DFT results

Compound & Case & Method & Remark & Quadrupole coupling C_Q of ¹⁷O [MHz] \\
\hline
InGaZnO4 (amorphous) & O atom (bonded to 1 In, 1 Ga and 2 Zn; 3.32 Å from the defect) at interstitial H (charge -1; as a hydroxyl; nearest metals Zn at 2.4 Å, Ga at 2.4 Å, Zn at 2.5 Å, In at 2.7 Å and In at 2.8 Å) & HSE06 on r2SCAN geometries & such values missed their lab check; a learned potential made the glass; metals trap two of the electrons, and in HSE06 such forms are almost never as stable as charge +1 & 2.41 \\